[Fe(C6H5N3)(H2O)5]²⁺(aq), octahedral, quintet, ligand bound by 1 ring N, protonated at ring N; ligand, in any protonation state: benzotriazole
functional: B3LYP-D4/C-PCM with no outer waters
length of the bond between Fe and the ring N of the ligand: 2.147 Å
shortest Fe–OH2 bond length: 2.156 Å
greatest iron–oxygen bond length to an aqua ligand: 2.175 Å